First-principles data

Within DFT (r2SCAN), C4H5F2NO2 [P21/c] (at 1.5 GPa) (remark: doubtful) is found to have an orientationally averaged effective hole mass (harmonic average) of 7.305 m_0. Within DFT-PBEsol, Ag3TlZrS4 [P-43m, no. 215] (+1% biaxial strain parallel to (001), zero out-of-plane strain) is found to have an orientationally averaged effective hole mass (harmonic average) of 0.761 m_0, an elastic strain energy of 1.414 meV atom⁻¹ and a mean biaxial stress (tension positive) of 0.915 GPa. CsBrF2 [R-3m, no. 166] was studied in MGGAC (remark: doubtful), where its orientationally averaged effective hole mass (harmonic average) equals 4.002 m_0. Within MS1, SbGaO2S [P4mm] is found to have an orientationally averaged effective hole mass (harmonic average) of 0.627 m_0. Within mBJ, C10H22 (decane) [P-1, no. 2] (remark: doubtful) is found to have an orientationally averaged effective hole mass (harmonic average) of 3.528 m_0. Fr2NiH4 [I4/mmm, no. 139] was studied in DFT (r2SCAN) (remark: doubtful), where its orientationally averaged effective hole mass (harmonic average) equals 7.236 m_0. Within DFT-PBEsol, Fr2AsOF5 [I4mm, no. 107] (at 1.5 GPa) (remark: doubtful) is found to have an orientationally averaged effective hole mass (harmonic average) of 2.049 m_0. Within DFT (LDA), CdSn2O2Br2 [C2/m] (remark: doubtful) is found to have an orientationally averaged effective hole mass (harmonic average) of 0.829 m_0. Sn2Pb2SSe3 [P3m1] was studied in TASK, where its orientationally averaged effective hole mass (harmonic average) equals 0.506 m_0. C6H10O6 [C2, no. 5] (at 4 GPa) was studied in rVV10, where its orientationally averaged effective hole mass (harmonic average) equals 2.076 m_0. Within r2SCAN+D3(BJ), C8H18N2O4 [C2/m] (at 2 GPa) (remark: doubtful) is found to have an orientationally averaged effective hole mass (harmonic average) of 3.661 m_0. La4Al3InO12 [P-1, no. 2] was studied in DFT-PBEsol (remark: doubtful), where its orientationally averaged effective hole mass (harmonic average) equals 2.298 m_0. Within DFT (r2SCAN), SnPb5SeTe5 [Cm, no. 8] (remark: doubtful) is found to have an orientationally averaged effective hole mass (harmonic average) of 0.170 m_0. BaMn2F6 [P-31m] (on the lattice of SrMn2F6) was studied in DFT-PBEsol (remark: doubtful), where its orientationally averaged effective hole mass (harmonic average) equals 6.531 m_0. Within hybrid DFT (HSE06), Cs3NbO4 [Imm2] (-0.75% biaxial strain in the (001) plane) (remark: doubtful) is found to have an orientationally averaged effective hole mass (harmonic average) of 4.830 m_0. Within GLLB-SC, HfAl2F8 [C2/m, no. 12] (+2% biaxial strain parallel to (010), zero out-of-plane strain) (remark: doubtful) is found to have an orientationally averaged effective hole mass (harmonic average) of 2.649 m_0. Cs2AuBi [Cmcm, no. 63] was studied in GAM, where its orientationally averaged effective hole mass (harmonic average) equals 1.235 m_0. SrPbSn2O6 [I-42m, no. 121] (under biaxial strain of +1.5% in the (100) plane) was studied in DFT-PBEsol, where its orientationally averaged effective hole mass (harmonic average) equals 1.247 m_0, its median optical transition energy equals 6.453 eV, its elastic strain energy equals 4.698 meV atom⁻¹ and its mean biaxial stress (tension positive) equals 3.892 GPa. C24H28N2O4 [C2/c, no. 15] (at 2 GPa) was studied in rVV10, where its orientationally averaged effective hole mass (harmonic average) equals 2.417 m_0. Within DFT (r2SCAN), Ba2SiTeSe3 [P21/m] (remark: doubtful) is found to have an orientationally averaged effective hole mass (harmonic average) of 0.760 m_0. C22H12N2O2S [P-1, no. 2] (at 1.5 GPa) was studied in rVV10 (remark: doubtful), where its orientationally averaged effective hole mass (harmonic average) equals 5.505 m_0. Ga3VO7 [R3m, no. 160] was studied in DFT-PBEsol, where its orientationally averaged effective hole mass (harmonic average) equals 2.029 m_0. Within rev-vdW-DF2, Ge3Cl2Br4 [P-3m1, no. 164] (under biaxial strain of +3.6% in the (0001) plane) is found to have an orientationally averaged effective hole mass (harmonic average) of 1.398 m_0, an elastic strain energy of 9.713 meV atom⁻¹ and a mean biaxial stress (tension positive) of 1.528 GPa. Ba2Si3O8 (dibarium trisilicate) [P21, no. 4] (under biaxial strain of -1.5% in the (001) plane) was studied in TASK (remark: doubtful), where its orientationally averaged effective hole mass (harmonic average) equals 6.356 m_0.